Calculated properties

[hybrid DFT (HSE06)] calcium aluminum silicide Ca4Al3Si (Pmm2, No. 25), zinc-for-silicon substitution (ZnSi), 1/4 substitution: density of states within about 0.4 eV of the Fermi level = 0.424 states/eV per atom
[DFT (r2SCAN)] IrCo2NiGa4 (R-3m), (10-10) surface, 3.6 Å film: work function = 4.43 eV